Simulation summary

compound	case	method	remark	result
Si dangling bond (backed by two Ge and one O) with added CH3 near the interface of HfO2/SiO2 on Si0.75Ge0.25(001) strained to Si	0.4 Å inside Si₀.₇₅Ge₀.₂₅ from its lower (001) interface with SiO₂ (interface 4)	HSE06	one site in one model; the site was built around H, so may be tight; a lower structure may be missing; not checked against measurements	passivation reaction energy (negative if exothermic) exchanging atoms with graphite and H2 molecules (Fermi level at mid-gap of Si0.75Ge0.25) -2.35 eV; passivation reaction energy (negative if exothermic) from CH4, releasing 1/2 H2 (Fermi level at mid-gap of Si0.75Ge0.25) -0.97 eV
Si dangling bond (backed by two Si and one O) with added CH3 near the interface of HfO2/SiO2 on Si(001)	interface 1 (SiO₂ on the upper Si(001) face), 0.6 Å into the Si	HISS	one site in one model; the site was built around H, so may be tight; a lower structure may be missing; not checked against measurements	passivation reaction energy (negative if exothermic) exchanging atoms with graphite and H2 molecules (Fermi level at mid-gap of Si) -1.81 eV; passivation reaction energy (negative if exothermic) from CH4, releasing 1/2 H2 (Fermi level at mid-gap of Si) -0.35 eV